Simulation summary

At the r²SCAN+rVV10 level, Pb3SnTe4 (P4/mmm) shows a magnetic moment of 0.0 μ_B/atom.